Computed values

LiMgH₃ in R3c, neutral magnesium vacancy defect, 70-atom cell, chemical potentials of the pure elements | DFT-PBEsol (remark: doubtful: it includes the strain energy of another functional's geometry) | formation energy E_f: 6.0 eV
WTiSe₂Te₂ in P3m1, neutral titanium vacancy defect, 24-atom cell, chemical potentials of the pure elements | PET-OMAD-S (machine-learned potential) (remark: doubtful: it includes the strain energy of another functional's geometry) | formation energy E_f: 3.2 eV
Ti₂CO in R-3m, neutral interstitial carbon, 28-atom cell, chemical potentials of the pure elements | DFT-PBEsol | formation energy E_f: 4.6 eV
WMoO6 in P4mm, neutral W vacancy, 32-atom cell, from the pure elements | DFT (r2SCAN) (remark: doubtful: it includes the strain energy of another functional's geometry) | formation energy E_f: 17.8 eV
ordered GaTe₀.₅Se₀.₅ in P-6m2, neutral lithium at an interstitial site, 32-atom cell, chemical potentials of the pure elements | PBE+D3(BJ) (remark: doubtful) | formation energy E_f: -0.7 eV
ordered Hf₀.₂₅Zr₀.₇₅N in Imm2, neutral zirconium vacancy defect (site 1 of 2), 32-atom cell, chemical potentials of the pure elements | PET-MAD-S 1.6 (machine-learned potential) | formation energy E_f: 4.5 eV
GaAlAsSb in R3m, neutral gallium vacancy defect, 28-atom cell, chemical potentials of the pure elements | DFT-PBE | formation energy E_f: 2.0 eV
ordered GaP₀.₇₅As₀.₂₅ in Amm2, neutral interstitial phosphorus, 32-atom cell, chemical potentials of the pure elements | MACE-MPA-0 (machine-learned potential) | formation energy E_f: 2.9 eV